Pb2CdS3 (P-3m1) / DFT-r2SCAN (remark: without LO-TO splitting) / top optical phonon 251 cm-1
TiNbZr4Zn6 (I4/mmm) / DFT-HSE06 / volume 17.6 Å³/atom
TiCu2Al (F-43m), on the lattice of TiCu2Ga / LAK / density of states within about 0.2 eV of the Fermi level 0.539 states/eV per atom / mean Fermi velocity 3.637 10⁵ m/s
TlCdFI2 (P21/m) / r2SCAN+rVV10 (remark: doubtful: it relaxed to a cell whose proportions differ from the given one's by over 8%) / mean electron mass 0.66 m_e
Mg3Zn2Te5 (I-4m2), uniaxial [001] strain of +1.5% / r2SCAN+D3(BJ) / mean electronic relative permittivity 5.974 / long-wavelength refractive index (mean over directions) 2.444 / birefringence (extraordinary less ordinary index) -0.025
Cu2Al3 (P-3m1), uniaxial [11-20] strain of -1% / DFT-HSE06 / density of states within about 0.2 eV of the Fermi level 0.204 states/eV per atom / energy relative to the unstrained cell 0.600 meV/atom / uniaxial stress, positive in tension -1.095 GPa
clausthalite (PbSe), -0.5% (110) biaxial strain / DFT-HSE06 / calculated smallest direct gap 0.682 eV; vs measured: unstrained PbSe (rocksalt, Fm-3m): smallest direct gap = 0.29 eV (300 K, direct)
FeIr5 (Cmmm) / optB88-vdW / net moment 0.00 μB/atom
Zr6Si2P (P-62m) / DFT-PBEsol / bulk modulus 142 GPa
Al2In2PAs3 (C2/m), +2.4% (001) biaxial strain / DFT-r2SCAN / density of states within about 0.2 eV of the Fermi level 0.387 states/eV per atom / energy relative to the unstrained cell 10.09 meV/atom / mean in-plane stress, positive in tension 3.307 GPa
AgGaTe2 (I-42d), -3% (110) biaxial strain / PET-OMat-S (machine-learned potential) / lowest optical phonon at the zone centre (negative if imaginary) 24.35 cm⁻¹
LiScTe2 (P-3m1) / DFT-r2SCAN (remark: without LO-TO splitting) / top optical phonon 307 cm-1
BaBiO2Cl (I4mm) / DFT-r2SCAN / density 6.306 g/cm³ / mean distance to the nearest neighbour 2.514 Å / lattice constant a 4.029 Å / lattice constant c 13.43 Å / mean distance from the Cl site to its 20 nearest neighbours 3.784 Å
Sc3InO (Pm-3m) / DFT-PBEsol / Poisson's ratio (Hill average) 0.233 / longitudinal speed of sound in a polycrystal 6.233 km/s / transverse speed of sound in a polycrystal 3.675 km/s / elastic Debye temperature 471.5 K
Tl2Ti2O7 (C2/m) / SevenNet-0 (machine-learned potential) / energy of formation -1.98 eV/atom
SnGeSi6 (Cm) / DFT-PBEsol / volume 21.9 Å³/atom
Li2PbGeS3Se (Cm) / PET-MAD-S 1.6 (machine-learned potential) / lowest optical phonon at the zone centre (negative if imaginary) -31.41 cm⁻¹
Sc2O (P-3m1) / DFT-PBEsol / density of states within about 0.2 eV of the Fermi level 0.873 states/eV per atom / mean Fermi velocity 2.480 10⁵ m/s
Ti2Ru3PtAl2 (P4/mmm) / DFT-PBEsol / bulk modulus 225 GPa
BaRhIrSi2 (I-4m2) / PET-OMat-S (machine-learned potential) / bulk modulus 68 GPa
HfZr2NbN4 (P3m1) / PET-OMat-S (machine-learned potential) (remark: without LO-TO splitting) / top optical phonon 635 cm-1
HfGeP (P4/nmm) / DFT (LDA) / density of states within about 0.2 eV of the Fermi level 0.325 states/eV per atom
WCo2Ni (P4/mmm) / DFT-PBEsol / elastic Debye temperature 496.7 K
ZrV2CN2 (Imm2) / SOGGA / energy of formation -1.10 eV/atom